Computed values

## MgPbSe2(11-20) (space group R3m, #160), 8.0-Å-thick slab
DFT-HSE06 results
calculated minimum direct energy gap: 2.627 eV

## ordered CdS0.4Se0.6(100) (space group I-4m2, #119), 6.3-Å-thick slab
DFT-HSE06 results
calculated minimum direct energy gap: 2.371 eV

## ZnMoO4 (space group P2/c), (110) surface, 7.2 Å film
HISS results
calculated minimum direct energy gap: 4.935 eV
measured: bulk ZnMoO4 (wolframite, P2/c): band gap 3.22 eV

## ordered Sb2S0.5Te2.5 (space group C2/m, #12), free-standing 2D crystal, layer number N = 1
rVV10 results
calculated minimum direct energy gap: 0.859 eV

## NaAg4Cl5(100) (space group I4/mmm, #139), 3.9-Å-thick slab
DFT-HSE06 results
calculated minimum direct energy gap: 3.473 eV

## HfSn2S3Se3 (space group R3, #146)
r2SCAN+D3(BJ)-ATM results
calculated minimum direct energy gap: 1.131 eV

## In2Ti2O7(110) (space group C2/m, #12), 5.2-Å-thick slab
DFT-HSE06 results
calculated minimum direct energy gap: 4.521 eV

## ordered CdS0.2Se0.6Te0.2 (space group R3m, #160)
HSE12s results
calculated minimum direct energy gap: 0.849 eV
harmonic mean of the directional hole effective masses: 0.331 m_0

## MgBiO3 (space group R-3, #148)
DFT-HSE06 results
calculated minimum direct energy gap: 2.385 eV
harmonic mean of the directional hole effective masses: 1.577 m_0

## ordered Mg0.2Cd0.4Hg0.4S(100) (space group I-4m2, #119), 6.2-Å-thick slab
DFT-HSE06 results
calculated minimum direct energy gap: 2.132 eV

## Mg2HgSe3 (space group Cc), (010) surface, 6.4 Å film
MVS results
calculated minimum direct energy gap: 3.015 eV

## In4AlN3P2 (space group R3m), (11-20) surface, 3.7 Å film
DFT-HSE06 results
calculated minimum direct energy gap: 2.449 eV

## CsO(110) (space group Cmce, #64), 15.9-Å-thick slab
HSE12s results
calculated minimum direct energy gap: 2.071 eV

## Mg2C3(010) (space group C2/m, #12), 11.6-Å-thick slab
DFT-HSE06 results
calculated minimum direct energy gap: 2.602 eV

## Sr3SeTe2(001) (space group Immm, #71), 13.8-Å-thick slab
GW (G₀W₀@PBEsol) results
calculated minimum direct energy gap: 3.137 eV

## TlGeSbBr6(11-20) (space group P312, #149), 3.6-Å-thick slab
HISS results
remark: doubtful: the cells may differ in a second way, such as a distortion that only some of them made, so their differences needn't come from the stated change
calculated minimum direct energy gap: 3.341 eV

## CoAlCl6 (space group C2, #5), free-standing 2D crystal, layer number N = 1
evGW0@r2SCAN results
calculated minimum direct energy gap: 5.720 eV

## AgZn2BO4 (space group I-42m), (100) surface, 9.5 Å film
DFT-HSE06 results
calculated minimum direct energy gap: 2.142 eV

## Ge3AsP2 (space group C2/m, #12), free-standing 2D crystal, 2-layer slab
HSE06+D3(BJ) results
calculated minimum direct energy gap: 1.862 eV

## ordered W0.5Mo0.5STe (space group P2/m, #10), free-standing 2D crystal, 2-layer slab
HISS results
calculated minimum direct energy gap: 1.820 eV

## SrScAgSSe2 (space group Cmcm), (110) surface, 3.8 Å film
HISS results
calculated minimum direct energy gap: 2.289 eV

## Rb3AuI2(100) (space group I4/mmm, #139), 7.6-Å-thick slab
DFT-HSE06 results
calculated minimum direct energy gap: 3.130 eV

## Ta2SnO6(110) (space group C2/m, #12), 10.6-Å-thick slab
DFT-HSE06 results
remark: doubtful: the cells may differ in a second way, such as a distortion that only some of them made, so their differences needn't come from the stated change
calculated minimum direct energy gap: 3.824 eV

## BaCa3Se4 (space group P4/mmm)
EV93 results
calculated minimum direct energy gap: 2.441 eV